Ba3O5Si (space group I4/mcm, no. 140), As incorporated on the Si sublattice, in the growth that favours it most; r²SCAN with HSE06 band edges (remark: further charges may be stable); defect formation energy with E_F halfway between the VBM and CBM 0.39 eV
AuBr2CsF (space group I4/mmm, no. 139); r²SCAN+rVV10 shifted to the HSE06 gap; 589 nm refractive index 1.13
Cd2CuGaSe4 (space group I-42m, no. 121); HSE06 with spin–orbit coupling; intrinsic S_aa(900 K) -569 μV K⁻¹; Seebeck coefficient S_c of the undoped material at 900 K -523 μV K⁻¹
GeIrLa4 (space group P21/m, no. 11); DFT-r2SCAN; main component V_zz of the EFG tensor at Ir -24.7 ×10²¹ V/m²; (V_xx − V_yy)/V_zz at the Ir site 0.83; size of the Ir NMR quadrupolar coupling C_Q 487 MHz; highest nuclear quadrupole resonance frequency of iridium 270 MHz
V2MoAu (space group P4/nmm), 197Au Mössbauer spectrum; DFT-r2SCAN; quadrupole splitting ΔE_Q of Au -1.19 mm/s; main component V_zz of the EFG tensor at Au -11.2 ×10²¹ V/m²; (V_xx − V_yy)/V_zz at the Au site 0.00
Ca2Pt4Si3Zn (space group P-4m2, no. 115); DFT-r2SCAN; lowest bulk plasmon energy 15.00 eV
Lu3Pt (space group Pnma, no. 62); DFT-r2SCAN; main component V_zz of the EFG tensor at Pt 24.4 ×10²¹ V/m²; (V_xx − V_yy)/V_zz at the Pt site 0.46
IrRhTi2 (space group Fm-3m, no. 225), Ir-193 Moessbauer spectrometry; DFT-r2SCAN; quadrupole splitting ΔE_Q of Ir -0.03 mm/s
F6Rb2Th (space group P-62m, no. 189), valence-band holes; HSE06 with spin–orbit coupling (remark: The holes are so heavy that they may hop rather than move in bands, which the calculation assumes); (PF/τ)_max (300 K) 7.1 ×10¹⁰ W/(m K² s); (PF/τ)_max (600 K) 8.6 ×10¹⁰ W/(m K² s); (PF/τ)_max (900 K) 9.5 ×10¹⁰ W/(m K² s)
CsPa2S5 (space group Immm, no. 71); DFT-HSE06; highest Pa on-site moment magnitude within atom-centered spheres 0.92 μB
C2STi4Zn (space group P-6m2, no. 187); DFT-r2SCAN; elastic stiffness constant C44 76.2 GPa
FeIrAl2 (space group Fm-3m); r²SCAN with spin–orbit coupling; m_orb(Fe) for M ∥ [1 1 −1] 0.024 μB; m_orb(Al) for M ∥ [1 1 −1] -0.004 μB; m_orb(Fe) for M ∥ [1 −1 0] 0.016 μB; m_orb(Al) for M ∥ [1 −1 0] 0.002 μB
HfIr2Mg (space group P4/mmm, no. 123), Ir-193 Moessbauer spectrometry; DFT-r2SCAN; quadrupole splitting ΔE_Q of Ir -2.03 mm/s; main component V_zz of the EFG tensor at Ir -13.1 ×10²¹ V/m²; (V_xx − V_yy)/V_zz at the Ir site 0.00
melt-quenched amorphous Si33.33O66.67, Ag incorporated on the Si site, mean over sites; DFT-HSE06 (remark: this method missed its lab check; a learned potential made the glass; HSE06 spreads holes too much in silica); 0 → -1 charge transition level above the valence band top, atoms fixed in the relaxed structure of charge state 0 3.63 eV; E_CBM − ε_vert(0→-1) 3.86 eV
ScSbSe3 (space group R3m), Se vacancy, site 3a at 0 0 0.82; DD-RSH-CAM (remark: further charges may be stable); (+2/-2) level relative to the valence band maximum 0.10 eV; (+2/-2) level's depth below the conduction band minimum 1.17 eV
ZrGe2O6 (space group C2/c), Sb on Ge's site; r²SCAN with HSE06 band edges; luminescence band width at 300 K for capture of an electron by the defect with charge 0 0.86 eV
Al0.375Ga0.625N/In0.25Al0.75N, coherently strained to (0001)-oriented GaN; HSE06 with spin–orbit coupling (remark: this method failed a lab check: barrier for holes); valence band offset E_v(Al0.375Ga0.625N) − E_v(In0.25Al0.75N) 0.055 eV
IrLa3Pt2Sn3 (space group P-62m, no. 189), Ir-193 Moessbauer spectrometry; DFT-r2SCAN; quadrupole splitting ΔE_Q of Ir 0.58 mm/s; main component V_zz of the EFG tensor at Ir 3.77 ×10²¹ V/m²; (V_xx − V_yy)/V_zz at the Ir site 0.00
Al2Ge2O7 (space group C2/c, no. 15), Co incorporated on the Al sublattice, in the growth that favours it most; r²SCAN with HSE06 band edges (remark: further charges may be stable); defect formation energy with E_F halfway between the VBM and CBM 0.72 eV
Ni2PtRh (space group P4/mmm, no. 123); DFT-r2SCAN; main component V_zz of the EFG tensor at Rh -0.56 ×10²¹ V/m²
Cu5MnPd2 (space group Pbam, no. 55); r²SCAN with spin–orbit coupling; MAE/V 0.0014 MJ/m³; magnetic anisotropy energy (MAE) 0.0009 meV per magnetic atom
CoK2O7V2 (space group P-421m, no. 113), at 300 K; r²SCAN+U; % of heat-carrying phonon scattering from 4ph processes 15; coherence contribution to lattice thermal conductivity in percent 30
AuNZr3 (space group Cmcm, no. 63), Au-197 Moessbauer spectrometry; DFT-r2SCAN; quadrupole splitting ΔE_Q of Au 3.59 mm/s; main component V_zz of the EFG tensor at Au 32.1 ×10²¹ V/m²; (V_xx − V_yy)/V_zz at the Au site 0.59
CoNiO12P4 (space group C2/c, no. 15), at 300 K; r²SCAN+U; mode-heat-capacity-weighted average anharmonic linewidth as a percentage of frequency 2.1
Ba3Mg2Cu2Sb4 (space group P-3m1); HSE06 with spin–orbit coupling; Seebeck coefficient S_c of the undoped material at 300 K 24 μV K⁻¹
HfTiO4 (space group P-1), Nb on Ti's site, in the growth that favours it most; r²SCAN with HSE06 band edges; defect formation energy with E_F halfway between the VBM and CBM -0.97 eV
As2BaO6 (space group C2/c, no. 15), interstitial Ba, in the growth that favours it most; r²SCAN with HSE06 band edges (remark: further charges may be stable); defect formation energy with E_F halfway between the VBM and CBM 4.10 eV
InSeTe2 (space group P21/m, no. 11); r²SCAN with spin–orbit coupling (remark: The undoped crystal's own electrons and holes change the coefficient by 10 μV/K or more up to 10²¹ per cm³ at 300 K, up to 10²¹ at 600 K and up to 10²¹ at 900 K, and the second set's often at heavier doping and lower temperature too. Those values, of which some even have their sign reversed, hang on the overlap, and on giving electrons and holes the same relaxation time. r2SCAN can close a real gap); undoped Seebeck coefficient α at 900 K (scattering rate ∝ DOS) 1 μV K⁻¹
Ag2GeIn2O6 (space group C2/m, no. 12); DFT-r2SCAN; square root of the a-axis mean-square displacement of Ag at 298 K 0.161 Å; rms displacement of Ag along the b axis at 298 K 0.123 Å; √⟨u_c²⟩ of Ag at 298 K 0.091 Å; square root of the a-axis mean-square displacement of In at 298 K 0.065 Å; rms displacement of In along the b axis at 298 K 0.065 Å; √⟨u_c²⟩ of In at 298 K 0.108 Å
BaN2Zr (space group P4/nmm, no. 129); HSE06 with spin–orbit coupling; undoped electrical conductivity over relaxation time along the a axis at 900 K 5.6e-05 ×10¹⁸ per Ω m s; σ_c/τ (undoped, 900 K) 1.2e-06 ×10¹⁸ per Ω m s
Co5La (space group Imma, no. 74); r²SCAN with spin–orbit coupling; orbital contribution to the La magnetic moment with spins oriented along the a axis -0.028 μB; La orbital moment for magnetization along the b axis -0.022 μB
BiBr2Cl (space group C2/m, no. 12); r²SCAN+rVV10; lattice vibrational entropy at 50 K 45.6 J/(mol K); lattice vibrational entropy at 100 K 93.2 J/(mol K); lattice vibrational entropy at 200 K 154.8 J/(mol K); lattice vibrational entropy at 298 K 193.2 J/(mol K); lattice vibrational entropy at 600 K 262.0 J/(mol K); lattice vibrational entropy at 1000 K 312.4 J/(mol K)